First-principles data

compound & space group & case & theory & remark & result \\
\hline
BiAg$_4$Sb & F$\bar{4}$3m & point defect Si$_{\mathrm{Bi}}$, 1 in 4 & mBEEF & doubtful: it includes the strain energy of another functional's geometry & substitution energy E$_{sub}$ 1.02 eV \\
Ga$_2$Zn$_2$Y(100) slab & I4/mmm & 8.1 Å film & hybrid DFT (HSE06) & - & N(E) within ~0.2 eV of E$_F$ 0.309 states/eV per atom \\
Sn$_3$Ni$_2$ & P6$_3$/mmc & - & DFT (LDA) & - & N(E) within ~0.2 eV of E$_F$ 0.350 states/eV per atom \\
Cu$_3$PS$_4$ & P$\bar{4}$3m & point defect v$_{\mathrm{Cu}}$ (q = 0), 32-atom cell, from the pure elements & DFT (PBEsol) & - & ΔE$_f$ 0.30 eV \\
ZrAgAl & - & (100) film, about 11 Å thick, with Pd for the outermost Ag & HISS & - & N(E) within ~0.2 eV of E$_F$ 0.495 states/eV per atom \\
Ni$_5$Ti & - & (010) film, about 10 Å thick, with Pd for the outermost Ni & optB86b-vdW & - & N(E) within ~0.2 eV of E$_F$ 0.760 states/eV per atom \\
CuAuSn & F-43m & neutral Au-on-Cu antisite, 24-atom cell & DFT (LDA) & - & N(E) within ~0.4 eV of E$_F$ 0.348 states/eV per atom \\
Sn$_3$ZrO$_8$ & Immm & - & DFT (PBEsol) & - & formation energy from the elements -2.18 eV atom⁻¹ \\
Ga$_2$Mo$_2$C & P6$_3$/mmc & point defect O$_{\mathrm{C}}$, 25% O & r2SCAN+SOC & doubtful: the cells may differ in a second way, such as a distortion that only some of them made, so their differences needn't come from the stated change & N(E) within ~0.4 eV of E$_F$ 0.450 states/eV per atom \\
Fe$_2$La$_2$SiGe$_3$ & Pm & - & SevenNet-0 (machine-learned potential) & - & mixing energy relative to LaFeSi$_2$ and LaFeGe$_2$ in the P21/m structure -27.09 meV per atom \\
Ti2CoPd & P4/mmm & (110) surface, 5.9 Å film & DFT (r2SCAN) & doubtful & net spin moment 0.09 μB/atom \\
Sn$_3$Sb$_2$Se$_6$ & P$\bar{3}$1m & - & DFT (LDA) & - & calculated VBM–CBM gap 0.00 eV \\